r2SCAN meta-GGA gives Tl2PdClBr3(010) (Amm2) (10.1-Å-thick slab) an E_vac − E_VBM of 5.45 eV.